Calculated properties

With r2SCAN shifted to the HSE06 gap, we obtain for monoclinic NaCa₂AtO₆ (P2₁/c, No. 14) a refractive index along the b axis at 589 nm of 1.94, an index of refraction at 589 nm for light polarized 18° from the c-axis of 1.96 and an index of refraction at 589 nm along a principal axis tilted 51° from a of 1.98. Calculations on monoclinic P₁₁H₃ (Cm, No. 8) with r2SCAN+rVV10 shifted to the HSE06 gap yield an index of refraction at 589 nm along a principal axis tilted 26° from a of 2.83, a refractive index along the b axis at 589 nm of 3.07 and an index of refraction at 589 nm for light polarized 55° from the c-axis of 3.09. With r2SCAN shifted to the HSE06 gap, we obtain for Li4AlOsO6 (C2) a refractive index at 589 nm nearly normal to the ab plane of 2.00, a refractive index at 589 nm in a direction 23° from the b axis of 2.11 and an index of refraction at 589 nm along a principal axis tilted 23° from a of 2.19. With r2SCAN+rVV10 shifted to the HSE06 gap, we obtain for IF7 (Aea2) a na(589 nm) of 1.50, a refractive index along the b axis at 589 nm of 1.50 and a refractive index at 589 nm for light polarized along c of 1.51. With r2SCAN shifted to the HSE06 gap, we obtain for monoclinic KZnBr₃·2H₂O (P2₁/c, No. 14) an index of refraction at 589 nm for light polarized 21° from the c-axis of 1.68, a refractive index along the b axis at 589 nm of 1.68 and an index of refraction at 589 nm along a principal axis tilted 47° from a of 1.73. Calculations on monoclinic C₂H₄N₄S (P2₁/c, No. 14) with r2SCAN+rVV10 shifted to the HSE06 gap yield a na(589 nm) of 1.70, a refractive index along the b axis at 589 nm of 2.00 and a RI (λ = 589 nm, ⊥ ab plane) of 2.03. Calculations on orthorhombic KNaSnF₆ (Pna2₁, No. 33) with r2SCAN shifted to the HSE06 gap yield a na(589 nm) of 1.39, a refractive index along the b axis at 589 nm of 1.39 and a refractive index at 589 nm for light polarized along c of 1.38. Calculations on triclinic Na₆VF₁₂ (P1̄, No. 2) with r2SCAN shifted to the HSE06 gap yield an index of refraction at 589 nm for light polarized 35° from the c-axis of 1.51, an index of refraction at 589 nm along a principal axis tilted 36° from a of 1.53 and a refractive index at 589 nm in a direction 45° from the b axis of 2.08. With r2SCAN+rVV10 shifted to the HSE06 gap, we obtain for monoclinic GaSbCl₆ (P2₁/c, No. 14) an index of refraction at 589 nm along a principal axis tilted 39° from a of 1.85, an index of refraction at 589 nm for light polarized 27° from the c-axis of 1.91 and a refractive index along the b axis at 589 nm of 1.97. With r2SCAN+rVV10 shifted to the HSE06 gap, we obtain for triclinic Ag₂PbZrCl₈ (P1̄, No. 2) a refractive index at 589 nm in a direction 24° from the b axis of 1.98, an index of refraction at 589 nm for light polarized 25° from the c-axis of 2.12 and an index of refraction at 589 nm along a principal axis tilted 37° from a of 2.14. Calculations on Ca2CrNbO6 (I4/m) with r2SCAN+U shifted to the HSE06 gap yield a n⊥c (λ = 589 nm) of 2.21 and a refractive index at 589 nm for light polarized along c of 2.24. Calculations on tetragonal FrLiS (P4/nmm, No. 129) with r2SCAN+rVV10 shifted to the HSE06 gap yield a n⊥c (λ = 589 nm) of 2.18 and a refractive index at 589 nm for light polarized along c of 2.17. With r2SCAN+rVV10 shifted to the HSE06 gap, we obtain for trigonal RaSr₂Sb₂ (P3̄m1, No. 164) a n⊥c (λ = 589 nm) of 3.35 and a refractive index at 589 nm for light polarized along c of 3.26. With r2SCAN shifted to the HSE06 gap, we obtain for orthorhombic La₂ZrS₅ (Pnma, No. 62) a na(589 nm) of 3.02, a refractive index along the b axis at 589 nm of 3.21 and a refractive index at 589 nm for light polarized along c of 3.02. With r2SCAN+U shifted to the HSE06 gap, we obtain for orthorhombic CaNiSnO(PO₄)₂ (Pnma, No. 62) a na(589 nm) of 1.72, a refractive index along the b axis at 589 nm of 1.72 and a refractive index at 589 nm for light polarized along c of 1.70. Calculations on monoclinic TbUSe₄ (C2/m, No. 12) with r2SCAN+rVV10 shifted to the HSE06 gap yield an index of refraction at 589 nm along a principal axis tilted 3° from a of 2.96, a refractive index at 589 nm in a direction 3° from the b axis of 3.50 and a refractive index at 589 nm nearly normal to the ab plane of 3.73. With r2SCAN+U shifted to the HSE06 gap, we obtain for monoclinic Mg₂Mn(PO₄)₂ (P2₁/c, No. 14) an index of refraction at 589 nm along a principal axis tilted 57° from a of 1.57, a refractive index along the b axis at 589 nm of 1.59 and an index of refraction at 589 nm for light polarized 26° from the c-axis of 1.59. Calculations on orthorhombic Ba₂OSe (Pnma, No. 62) with r2SCAN+rVV10 shifted to the HSE06 gap yield a na(589 nm) of 2.11, a refractive index along the b axis at 589 nm of 2.14 and a refractive index at 589 nm for light polarized along c of 2.18. With r2SCAN+rVV10 shifted to the HSE06 gap, we obtain for monoclinic C₅HBrClN₃S (P2₁/c, No. 14) an index of refraction at 589 nm along a principal axis tilted 32° from a of 1.61, an index of refraction at 589 nm for light polarized 32° from the c-axis of 2.26 and a refractive index along the b axis at 589 nm of 2.38. Calculations on trigonal AlGeTe₃ (P3̄1m, No. 162) with r2SCAN+rVV10 shifted to the HSE06 gap yield a n⊥c (λ = 589 nm) of 4.59 and a refractive index at 589 nm for light polarized along c of 3.42. Calculations on Cs2Pb(NO3)2Cl2 (I41/amd) with r2SCAN shifted to the HSE06 gap+SOC yield a n⊥c (λ = 589 nm) of 1.89 and a refractive index at 589 nm for light polarized along c of 1.82. With r2SCAN shifted to the HSE06 gap, we obtain for monoclinic K₂CaCd₂O₄ (C2/m, No. 12) an index of refraction at 589 nm along a principal axis tilted 18° from a of 1.85, a refractive index along the b axis at 589 nm of 1.87 and an index of refraction at 589 nm for light polarized 55° from the c-axis of 2.11. Calculations on monoclinic Ca₂LaMoO₆ (P2₁/c, No. 14) with r2SCAN+U shifted to the HSE06 gap yield an index of refraction at 589 nm for light polarized 47° from the c-axis of 1.88, a refractive index along the b axis at 589 nm of 2.04 and an index of refraction at 589 nm along a principal axis tilted 13° from a of 2.22. With r2SCAN shifted to the HSE06 gap+SOC, we obtain for monoclinic PbTaF₇ (P2₁/m, No. 11) a refractive index along the b axis at 589 nm of 1.71, an index of refraction at 589 nm along a principal axis tilted 9° from a of 1.71 and a refractive index at 589 nm nearly normal to the ab plane of 1.73. With r2SCAN shifted to the HSE06 gap, we obtain for triclinic TiPN₃ (P1̄, No. 2) an index of refraction at 589 nm for light polarized 20° from the c-axis of 2.83, a refractive index at 589 nm in a direction 39° from the b axis of 3.20 and an index of refraction at 589 nm along a principal axis tilted 32° from a of 3.44. With r2SCAN+rVV10 shifted to the HSE06 gap, we obtain for monoclinic C₆H₈AgN₃O₂ (P2₁, No. 4) a refractive index along the b axis at 589 nm of 1.65, an index of refraction at 589 nm for light polarized 13° from the c-axis of 1.84 and an index of refraction at 589 nm along a principal axis tilted 27° from a of 1.85. With r2SCAN+rVV10 shifted to the HSE06 gap, we obtain for C12H10MnN2O6 (C2/c) an index of refraction at 589 nm along a principal axis tilted 29° from a of 1.61, an index of refraction at 589 nm for light polarized 37° from the c-axis of 2.00 and a refractive index along the b axis at 589 nm of 2.02. Calculations on orthorhombic Cs₃YSb₂ (Ibam, No. 72) with r2SCAN+rVV10 shifted to the HSE06 gap yield a na(589 nm) of 3.11, a refractive index along the b axis at 589 nm of 3.21 and a refractive index at 589 nm for light polarized along c of 3.06. Calculations on orthorhombic K₂UO₃S (Immm, No. 71) with r2SCAN shifted to the HSE06 gap+SOC yield a na(589 nm) of 1.99, a refractive index along the b axis at 589 nm of 2.20 and a refractive index at 589 nm for light polarized along c of 1.88. Calculations on tetragonal Ac₃Pa₂N₅S₂ (I4/mmm, No. 139) with r2SCAN shifted to the HSE06 gap yield a n⊥c (λ = 589 nm) of 2.77 and a refractive index at 589 nm for light polarized along c of 2.70. Calculations on trigonal Ba₆PtTi₅O₁₈ (P3m1, No. 156) with r2SCAN shifted to the HSE06 gap yield a n⊥c (λ = 589 nm) of 2.28 and a refractive index at 589 nm for light polarized along c of 2.30. With r2SCAN shifted to the HSE06 gap, we obtain for Na4DyPu3S8 (R-3m) a n⊥c (λ = 589 nm) of 2.60 and a refractive index at 589 nm for light polarized along c of 2.18.